We ran r²SCAN+rVV10 on Cl<sub>6</sub>MgNaSb (space group P-31c) and found that its average QTAIM charge of Na is 0.89 e, its average QTAIM charge of Mg is 1.74 e, its average QTAIM charge of Sb is 1.71 e and its average QTAIM charge of Cl is -0.72 e.
We ran r²SCAN+rVV10 on Sr4ZnN (space group C2/m) and found that its average QTAIM charge of Sr is 0.90 e, its average QTAIM charge of Zn is -1.55 e and its average QTAIM charge of N is -2.07 e.
We ran r²SCAN+rVV10 on As<sub>5</sub>AtCa<sub>8</sub> (space group I-4) and found that its average QTAIM charge of Ca is 1.39 e, its average QTAIM charge of As is -2.05 e and its average QTAIM charge of At is -0.89 e.
When HfNiPt (space group P4/nmm) is calculated with r2SCAN meta-GGA, the average QTAIM charge of Hf is 1.88 e, the average QTAIM charge of Ni is -0.16 e and the average QTAIM charge of Pt is -1.72 e.